Simulation summary

Within r²SCAN, GeTeO5 in P-1, no. 2 is found to have a ΔHf of -1.3 eV atom⁻¹.
WSb2O6 in Pmn21, no. 31 was studied in r²SCAN, where its ΔHf equals -1.8 eV atom⁻¹.
BaCaHg4 in P6/mmm, no. 191 was studied in r²SCAN, where its ΔHf equals -0.6 eV atom⁻¹.
Within r²SCAN, Mn4Fe8GeSi3 in R-3m is found to have a ΔHf of -0.1 eV atom⁻¹.